Simulation summary

With r2SCAN, we obtain for cubic Mo2 Rh1 [Fm-3m, #225] (remark: doubtful: it includes the strain energy of another functional's geometry) a formation energy of 0.79 eV/atom.